At the HISS level, interstitial H near the interface of pseudomorphic Si0.5Ge0.5 on Si(001) (0.0 Å into the Si from interface 1, bonded to 1 Ge + 1 Si at charge +1, bonded to 1 Si at charge -1) (remark: one site in one model; shallow levels aren't counted) shows a stable charge with the Fermi level at the VBM of Si0.5Ge0.5 of 1 e and a stable charge with the Fermi level at the CBM of Si0.5Ge0.5 of -1 e.